According to r2SCAN, the (111) surface of DyAl3 (space group Pm-3m) (4.9 Å film) has a WF of 3.23 eV.
At the WC level, the (110) face of monoclinic Cu2 Ru1 Y8 (space group C2/m) (9.6 Å film) shows a WF of 2.17 eV.
At the PBEsol level, the (110) face of orthorhombic Ge2 La1 Ni1 (space group Pnma) (9.0 Å film) shows a WF of 3.77 eV.
According to PBEsol, the (100) surface of ThPt2 (space group I4/mmm) (6.2 Å film) has a WF of 3.95 eV.
At the MS1 level, the (101) face of tetragonal Ag4 Sb1 Sn1 (space group P4/mmm) (13.6 Å film) shows a WF of 4.30 eV.
At the LDA level, the (100) face of tetragonal Ge2 Nb1 Ta2 (space group P4/mbm) (6.8 Å film) shows a WF of 4.71 eV.
According to HISS, the (100) face of orthorhombic Fe5 Ir1 (space group Cmmm) (6.1 Å film) has a WF of 4.66 eV.
At the vdW-DF2 level, the (001) face of monoclinic Se4 Sn3 (space group C2/m) (18.6 Å film) shows a WF of 5.14 eV.